crystal & case & theory & remark & ΔE_rxn per molecule (vs uncoated surface + gas, negative if favourable) [eV] & bare-surface work function Φ0 [eV] \\
\hline
clean Cu(111) single-crystal surface & ordered monolayer of the carboxylic acid C12H22O2 (R-COOH → RCOO* + ½ H2, R = undec-10-enyl), coverage 4.55 molecules nm⁻², 1 per surface cell & r2SCAN+rVV10 on rev-vdW-DF2 geometries & not checked against measurements & -1.63 & 4.94 \\